ωB97M-V//r2SCAN+rVV10 run on α-cristobalite SiO2(101) surface with a single-silanol density of 4.9 nm⁻², reaction O-H* + Ir(EtCp)(cod) → O-Ir(cod)* + EtCpH (first ligand exchange; cod = 1,5-cyclooctadiene), A = 1.63 nm² per surface cell (remark: r2SCAN+rVV10 missed its lab check on barriers; the saddle may be that of another motion) finished: ΔE‡ (largest minimum-to-saddle-point energy rise) = 1.77 eV, apparent barrier referenced to separated reactants = 0.74 eV, E_rev‡, largest minimum-to-saddle rise = 0.64 eV
r2SCAN+rVV10 run on amorphous phase of Ta2O5, reaction Ta-O + H2S → Ta-SH + H-O of one molecule with one Ta-O bond, for cleavage of one 2.01 Å bond selected for a low transition-state energy, where the attacked Ta has 5 O neighbors and the departing O has 3 Ta neighbors, with angles of 100° and 141° to the bond at that O (remark: a learned potential made the glass; the attacked bond doesn't fully break; the product is barely a minimum) finished: ZPE correction to the reaction energy (from the gas-phase molecule and pristine glass) = 0.12 eV